Calculated properties

compound	system	theory	remark	¹⁷O quadrupole coupling constant (C_Q) [MHz]
amorphous Ga2O3	O atom (bonded to 3 Ga; 3.90 Å from the defect) at an O vacancy (charge +2; the missing O was bonded to 3 Ga; nearest metals Ga at 1.6 Å, Ga at 2.0 Å, Ga at 2.1 Å, Ga at 3.6 Å and Ga at 3.6 Å)	LAK on r2SCAN geometries	such values missed their lab check; a learned potential made the glass; includes a lasting rearrangement of the glass	2.67
a-In-Ga-O (cation ratio In:Ga = 1:5)	O atom (bonded to 4 Ga at 1.84 to 2.21 Å), defect-free, melt-quenched sample 8	HSE06 on r2SCAN geometries	such values missed their lab check; a learned potential made the glass	-2.25